Simulation summary

| crystal | system | functional | remark | phonon frequency at 50% cumulative lattice thermal conductivity [THz] | phonon MFP Λ at κ$_{cum}$/κ$_{L}$ = 50% [nm] |
|---|---|---|---|---|---|
| diamond (C) | Co$_{C}$, charge -2, 3 unpaired electrons, no free-carrier scattering, 1e20 defects/cm³, 300 K, relaxation-time approximation | r2SCAN + T-matrix and Boltzmann transport | this method missed its lab check on dopants that give free carriers; leaves out scattering by the defect's spin or reorientation | 5.4 | 740 |